DFT results

At the DFT-r2SCAN level, the Σ87 (11 -7 2)[11-2] symmetric tilt grain boundary in bcc Mo shows a nearest-neighbour Mo–Mo spacing (minimum) of 2.39 angstrom.